First-principles data

a near-interface V_Ga-H defect in an Al2O3/GaN(0001) stack (in the GaN, 3.4 Å away from interface 1 with Al2O3, gallium face (0001)) was studied in r²SCAN (remark: one site in one model; the defect moves or rebonds away from this site; includes a wider rearrangement of the stack; not checked against measurements), where its binding energy Eb referenced to an isolated H atom, positive for a bound state, with the defect charge unchanged at +4 equals 4.32 eV, its binding energy Eb referenced to an isolated H atom, positive for a bound state, with the defect charge unchanged at +3 equals 4.08 eV, its binding energy Eb referenced to an isolated H atom, positive for a bound state, with the defect charge unchanged at +2 equals 3.83 eV, its binding energy Eb referenced to an isolated H atom, positive for a bound state, with the defect charge unchanged at +1 equals 4.69 eV, its binding energy relative to an isolated H atom (positive if bound) with the Fermi level at the valence band maximum of GaN equals 4.20 eV and its E_bind(H) (isolated-atom reference, exothermic positive, EF at midgap of GaN) equals 4.64 eV. Within HSE, an O vacancy with added H near the interface of SiO2 on the polar faces of GaN (5.8 Å into the amorphous SiO2 from interface 1, the Ga face, (0001), of GaN against SiO2) (remark: one site in one model; includes a wider rearrangement of the stack; not checked against measurements) is found to have a binding energy Eb referenced to an isolated H atom, positive for a bound state, with the defect charge unchanged at +1 of 4.16 eV. an O vacancy with extra H near the In-terminated InP(001)/Al2O3 interface (0.1 Å into the amorphous Al2O3 from interface 1, the upper cation-terminated (001) face of InP against Al2O3) was studied in HISS (remark: one site in one model; includes a wider rearrangement of the stack; not checked against measurements), where its binding energy Eb referenced to an isolated H atom, positive for a bound state, with the defect charge unchanged at +1 equals 3.63 eV, its binding energy Eb referenced to an isolated H atom, positive for a bound state, with the defect charge unchanged at 0 equals 2.39 eV, its binding energy Eb referenced to an isolated H atom, positive for a bound state, with the defect charge unchanged at -1 equals 2.46 eV and its H binding energy Eb (free-atom reference, positive if bound, EF at the InP CBM) equals 2.39 eV. Within HSE, a vacant O site with H introduced at the defect near the boundary between HfO2 and (001)-oriented Si (2.7 Å into the amorphous HfO2 from interface 1, the upper (001) face of silicon against HfO2) (remark: one site in one model; a nearby site is lower; a lower state of another sort isn't counted; not checked against measurements) is found to have a binding energy Eb referenced to an isolated H atom, positive for a bound state, with the defect charge unchanged at +1 of 3.60 eV. Within HISS, N on C's site with added H near the interface of SiO2 on the polar faces of 4H-SiC (3.9 Å into the 4H-SiC from interface 1, the Si face, (0001), of 4H-SiC against SiO2) (remark: one site in one model; not checked against measurements) is found to have a binding energy Eb referenced to an isolated H atom, positive for a bound state, with the defect charge unchanged at +1 of -0.47 eV. Within HISS, the near-interfacial S_Si defect with H incorporated in Si3N4-on-Si(001) (located in Si, interface 1 at a distance of 3.3 Å) (remark: one site in one model; includes a wider rearrangement of the stack; not checked against measurements) is found to have a binding energy Eb referenced to an isolated H atom, positive for a bound state, with the defect charge unchanged at 0 of 3.35 eV and a binding energy Eb with respect to a free H atom (EF at the Si CBM, Eb > 0 if bound) of 3.50 eV.